First-principles data

When CdZn3O4 (P3m1) is calculated with r²SCAN, the electron Frohlich coupling is 0.536, the electron polaron binding is 34 meV, the electron polaron mass is 0.17 m_e, the hole Frohlich coupling is 1.89, the hole polaron binding is 123 meV and the hole polaron mass is 3.8 m_e.